{"formula": "Hf₃InN₄", "sg": "Pm3̄m, #221", "xc": "PBEsol", "density [g/cm³]": 12.46, "mean distance to the nearest neighbour [Å]": 2.274, "lattice constant a [Å]": 4.549, "mean distance from the In site to its 6 nearest neighbours [Å]": 2.274}
{"formula": "titanium disulphide", "sg": "I4̄2d, #122", "xc": "PBEsol", "density [g/cm³]": 2.574, "mean distance to the nearest neighbour [Å]": 2.260, "lattice constant a [Å]": 5.387, "lattice constant c [Å]": 9.956, "mean distance from the Ti site to its 4 nearest neighbours [Å]": 2.260, "expt.": "TiS2 (C6, P-3m1): density 3.27 g/cm³"}
{"formula": "TiTa₅C₆", "sg": "P3̄m1, #164", "xc": "r2SCAN", "density [g/cm³]": 12.94, "mean distance to the nearest neighbour [Å]": 2.218, "lattice constant a [Å]": 3.143, "lattice constant c [Å]": 15.37, "mean distance from the Ti site to its 6 nearest neighbours [Å]": 2.203}
{"formula": "Sn4C3Ge", "sg": "P3m1", "xc": "rev-vdW-DF2", "density [g/cm³]": 6.377, "mean distance to the nearest neighbour [Å]": 2.263, "lattice constant a [Å]": 3.702, "lattice constant c [Å]": 12.81, "mean distance from the Sn site to its first shell of neighbours [Å]": 2.238}
{"formula": "rock-salt aluminium nitride", "xc": "r2SCAN", "density [g/cm³]": 4.114, "mean distance to the nearest neighbour [Å]": 2.022, "lattice constant a [Å]": 4.045, "shortest distance from Al to another atom [Å]": 2.022, "expt.": "a = 4.043 Å (rock salt (B1)); AlN (P63mc): density 3.255 g/cm³"}
{"formula": "CaPbPI", "sg": "Pmm2, #25", "xc": "PBE", "density [g/cm³]": 3.996, "mean distance to the nearest neighbour [Å]": 2.824, "lattice constant a [Å]": 4.246, "lattice constant b [Å]": 4.736, "lattice constant c [Å]": 8.372, "mean distance from the Ca site to its 4 nearest neighbours [Å]": 2.930}
{"formula": "Al₃PAsSb", "sg": "P3m1, #156", "xc": "PBEsol", "density [g/cm³]": 3.551, "mean distance to the nearest neighbour [Å]": 2.454, "lattice constant a [Å]": 4.076, "lattice constant c [Å]": 10.03, "mean distance from the Al site to its 4 nearest neighbours [Å]": 2.503}
{"formula": "ZrWC", "sg": "Fmmm, #69", "xc": "PBEsol", "density [g/cm³]": 12.27, "mean distance to the nearest neighbour [Å]": 2.399}
{"formula": "ordered Sn₀.₂₅Si₀.₇₅O₂", "sg": "R3m, #160", "xc": "PBEsol", "density [g/cm³]": 2.343, "mean distance to the nearest neighbour [Å]": 1.634, "lattice constant a [Å]": 5.440}
{"formula": "Ta2NbP3", "sg": "P-62m", "xc": "r2SCAN", "density [g/cm³]": 8.476, "mean distance to the nearest neighbour [Å]": 2.431, "lattice constant a [Å]": 6.188, "lattice constant c [Å]": 3.236, "mean distance from the P site to its 5 nearest neighbours [Å]": 2.487}
{"formula": "La₂MnVO₆", "sg": "P4/mmm, #123", "xc": "PBE", "density [g/cm³]": 6.708, "mean distance to the nearest neighbour [Å]": 2.102, "lattice constant a [Å]": 3.880, "lattice constant c [Å]": 7.887, "mean distance from the Mn site to its 6 nearest neighbours [Å]": 1.947}
{"formula": "vacancy-ordered double perovskite cesium chlorostannate", "case": "+2% (001) biaxial strain", "xc": "PBE", "density [g/cm³]": 3.141, "mean distance to the nearest neighbour [Å]": 2.773, "shortest distance from Cs to its first shell of neighbours [Å]": 3.807, "longest distance from Cs to its first shell of neighbours [Å]": 3.875, "strain normal to the (001) plane [%]": -1.874}
{"formula": "germanium(II) telluride", "sg": "Pnma, #62", "xc": "PBE", "density [g/cm³]": 5.725, "mean distance to the nearest neighbour [Å]": 2.841, "lattice constant a [Å]": 7.683, "lattice constant b [Å]": 4.161, "lattice constant c [Å]": 7.268, "mean distance from the Ge site to its 8 nearest neighbours [Å]": 3.281, "expt.": "GeTe (rhombohedral, R3m): density 6.19 g/cm³"}
{"formula": "B2 ruthenium monosilicide", "xc": "PBE", "density [g/cm³]": 8.472, "mean distance to the nearest neighbour [Å]": 2.543, "lattice constant a [Å]": 2.936, "shortest distance from Ru to another atom [Å]": 2.543, "expt.": "density 8.5 g/cm³ (β, B2), a = 2.9 Å (α, CsCl type)"}
{"formula": "CaCu₂O₂", "sg": "I4₁/amd, #141", "xc": "PBE", "density [g/cm³]": 4.848, "mean distance to the nearest neighbour [Å]": 1.945, "lattice constant a [Å]": 5.351, "lattice constant c [Å]": 9.530, "mean distance from the Ca site to its 6 nearest neighbours [Å]": 2.545}
{"formula": "manganese silicide", "sg": "P6₃/mmc, #194", "case": "initial structure: NiAs type", "xc": "PBEsol", "density [g/cm³]": 6.093, "mean distance to the nearest neighbour [Å]": 2.363, "lattice constant a [Å]": 2.720, "lattice constant c [Å]": 7.064, "shortest distance from Mn to another atom [Å]": 2.363, "expt.": "MnSi (cubic, P213): density 5.9 g/cm³"}
{"formula": "Ge₂ZrSiO₆", "sg": "P4/mmm, #123", "xc": "PBE", "density [g/cm³]": 4.988, "mean distance to the nearest neighbour [Å]": 2.011, "lattice constant a [Å]": 3.991, "lattice constant c [Å]": 7.536, "mean distance from the Si site to its 6 nearest neighbours [Å]": 1.882}
{"formula": "ZrHf3O8", "sg": "Pmm2", "xc": "PBEsol", "density [g/cm³]": 5.090, "mean distance to the nearest neighbour [Å]": 1.977, "lattice constant a [Å]": 3.977, "lattice constant b [Å]": 6.435, "lattice constant c [Å]": 9.622, "mean distance from the Hf site to its 5 nearest neighbours [Å]": 2.017}
{"formula": "ordered Sn₀.₅Si₀.₅O₂", "sg": "F4̄3m, #216", "xc": "r2SCAN", "density [g/cm³]": 2.620, "mean distance to the nearest neighbour [Å]": 1.658, "lattice constant a [Å]": 8.115, "mean distance from the Sn site to its 4 nearest neighbours [Å]": 1.905}
{"formula": "ordered In₀.₂₅Ga₀.₇₅Sb", "sg": "R3m, #160", "xc": "PBE", "density [g/cm³]": 5.321, "mean distance to the nearest neighbour [Å]": 2.710, "lattice constant a [Å]": 4.475, "lattice constant c [Å]": 43.78, "mean distance from the Ga site to its 4 nearest neighbours [Å]": 2.715}
{"formula": "PtCdPb", "sg": "P4̄3m, #215", "xc": "PBE", "density [g/cm³]": 11.70, "mean distance to the nearest neighbour [Å]": 2.862, "lattice constant a [Å]": 6.637}
{"formula": "ordered Cd₀.₈₇₅Hg₀.₁₂₅Se", "sg": "Cm, #8", "xc": "PBEsol", "density [g/cm³]": 5.927, "mean distance to the nearest neighbour [Å]": 2.638, "lattice constant a [Å]": 14.09, "lattice constant b [Å]": 8.625, "lattice constant c [Å]": 7.469, "β of the conventional cell [°]": 90.00}
{"formula": "LaLu₂ScO₆", "sg": "P3m1, #156", "xc": "PBE", "density [g/cm³]": 7.848, "mean distance to the nearest neighbour [Å]": 2.228, "lattice constant a [Å]": 3.637, "lattice constant c [Å]": 11.63, "mean distance from the Lu site to its first shell of neighbours [Å]": 2.264}
{"formula": "Pd₃In", "sg": "Pm3̄m, #221", "xc": "PBEsol", "density [g/cm³]": 11.52, "mean distance to the nearest neighbour [Å]": 2.807, "lattice constant a [Å]": 3.970, "shortest distance from Pd to another atom [Å]": 2.807}
{"formula": "CdHgZnTe₃", "sg": "Cm, #8", "xc": "r2SCAN", "density [g/cm³]": 6.394, "mean distance to the nearest neighbour [Å]": 2.713, "lattice constant a [Å]": 15.03, "lattice constant b [Å]": 4.523, "lattice constant c [Å]": 6.432, "β of the conventional cell [°]": 115.3}
{"formula": "CaF2-type nickel disilicide", "case": "-2.4% (110) biaxial strain", "xc": "LDA", "density [g/cm³]": 5.095, "mean distance to the nearest neighbour [Å]": 2.279, "shortest distance from Si to its first shell of neighbours [Å]": 2.279, "longest distance from Si to its first shell of neighbours [Å]": 2.323, "expt.": "unstrained NiSi2 (cubic, Fm-3m): density 4.89 g/cm³"}
{"formula": "HfGeSi", "sg": "Fdd2, #43", "xc": "PBE", "density [g/cm³]": 9.059, "mean distance to the nearest neighbour [Å]": 2.686, "lattice constant a [Å]": 5.154, "lattice constant b [Å]": 9.053, "lattice constant c [Å]": 8.775, "mean distance from the Hf site to its 10 nearest neighbours [Å]": 2.861}
{"formula": "ditantalum pentoxide", "sg": "Cmmm, #65", "xc": "PBEsol", "density [g/cm³]": 7.613, "mean distance to the nearest neighbour [Å]": 1.933, "lattice constant a [Å]": 3.839, "lattice constant b [Å]": 13.01, "lattice constant c [Å]": 3.860, "shortest distance from Ta to another atom [Å]": 1.900, "expt.": "Ta2O5 (rhombic): density 8.2 g/cm³"}
{"formula": "GeReS₂Se₂", "sg": "P3m1, #156", "xc": "rev-vdW-DF2", "density [g/cm³]": 6.561, "mean distance to the nearest neighbour [Å]": 2.464, "lattice constant a [Å]": 3.476, "lattice constant c [Å]": 11.63, "mean distance from the Ge site to its 6 nearest neighbours [Å]": 2.489}
{"formula": "Hf₂Pd", "sg": "I4/mmm, #139", "xc": "r2SCAN", "density [g/cm³]": 13.31, "mean distance to the nearest neighbour [Å]": 2.874, "lattice constant a [Å]": 3.275, "lattice constant c [Å]": 10.78, "mean distance from the Pd site to its 12 nearest neighbours [Å]": 3.008, "expt.": "a = 3.251, c = 11.061 Å (C11b)"}
{"formula": "NbMoIrAg", "sg": "Pmm2, #25", "xc": "LDA", "density [g/cm³]": 13.27, "mean distance to the nearest neighbour [Å]": 2.764, "lattice constant a [Å]": 2.767, "lattice constant b [Å]": 4.500, "lattice constant c [Å]": 4.912, "mean distance from the Nb site to its 12 nearest neighbours [Å]": 2.789}
{"formula": "CuSn₂", "sg": "I4/mmm, #139", "xc": "PBEsol", "density [g/cm³]": 7.978, "mean distance to the nearest neighbour [Å]": 2.837, "lattice constant a [Å]": 3.156, "lattice constant c [Å]": 12.57, "mean distance from the Cu site to its 12 nearest neighbours [Å]": 2.944}